First-principles data

TaCo$_4$P$_3$ [Imm2]; r2SCAN; shear modulus: 65 GPa; Young's modulus: 178 GPa